Computed values

gas-phase dissociative electron attachment e⁻ + Me2NNH2 → CH3N(CH2)NH2⁻ (as loosely held pieces) + H, parent molecule: 1,1-dimethylhydrazine by ωB97M-V//ωB97X-D3(BJ) (remark: not checked against measurements) => thermochemical threshold energy at 0 K 2.78 eV
single gas-phase pair of neutral V and In atoms, lowest state found, impact parameter b = 0, vs. Ecm by scalar-relativistic Hartree-Fock (remark: not checked against measurements) => distance of closest approach (at 1 eV) 2.363 Å, distance of closest approach (at 3 eV) 2.078 Å, distance of closest approach (at 10 eV) 1.741 Å, distance of closest approach (at 30 eV) 1.431 Å, distance of closest approach (at 100 eV) 1.113 Å, distance of closest approach (at 300 eV) 0.841 Å
monoclinic hafnium oxide [P2₁/c], phosphorus substitutional on oxygen, charge +2, spin 1/2, on the O site with 3 Hf at a mean 2.08 Å, about C1 symmetry, nucleus: O with 3 Hf at 2.07 to 2.17 Å and 1 P at 2.36 Å, 2.36 Å from the atom with the most spin by r2SCAN on HSE06 geometries (remark: this charge is never the stable one) => quadrupole coupling eQVzz/h of ¹⁷O 1.61 MHz, net spin on the atom (in its Voronoi cell) 0.056 electrons
gaseous N2H, name: diazenyl radical by ωB97M-V without VV10//ωB97X-D3(BJ) (remark: not checked against measurements) => mean static electronic polarizability 2.50 Å³
Sr-substituted polar orthorhombic Hf₀.₅Zr₀.₅O₂ with Sr on 3.12% of cation sites and 1.56% of the O sites vacant to compensate it, (111) film, +3% biaxial strain, one Zr₁₆Hf₁₅SrO₆₃ SQS by r2SCAN+rVV10 (remark: not checked against measurements) => mean static permittivity (at fixed strain) 29.0, static permittivity normal to the film (at fixed strain) 28.4, mean optical permittivity 4.82, static permittivity along the long axis a (at fixed strain) 22.6, static permittivity along b (at fixed strain) 29.9, static permittivity along the polar axis c (at fixed strain) 34.4
single gas-phase pair of neutral Fe and I atoms, lowest state found, impact parameter b = 0, vs. Ecm by scalar-relativistic CCSD(T) (remark: not checked against measurements) => distance of closest approach (at 1 eV) 1.948 Å, distance of closest approach (at 3 eV) 1.807 Å, distance of closest approach (at 10 eV) 1.620 Å, distance of closest approach (at 30 eV) 1.393 Å, distance of closest approach (at 300 eV) 0.870 Å, distance of closest approach (at 1000 eV) 0.622 Å
anatase polymorph of TiO₂ with 1 O-site vacancy and substitution of 1 Ti by Ba per 12 formula units, lowest in energy of the arrangements tried, cell shape and volume relaxed, space group P1, parent anatase cell axes with a ≤ b by r2SCAN+rVV10 (remark: not checked against measurements; the anatase cell is partly reconstructed) => lattice constant a 3.506 Å, lattice constant b 3.725 Å, lattice constant c 10.828 Å, volume per formula unit 35.32 Å³, largest deviation of a cell angle from 90° 2.3 degrees
La,Ta co-doped antipolar orthorhombic Pbca Hf₀.₅Zr₀.₅O₂ with 12.5% La and 12.5% Ta on the cation sites, relaxed lattice parameters and positions (zero stress), one Hf₁₂Zr₁₂La₄Ta₄O₆₄ SQS, no configurational averaging by HSE06 on r2SCAN+rVV10 geometries (remark: not checked against measurements) => calculated band gap (counting any defect levels) 4.79 eV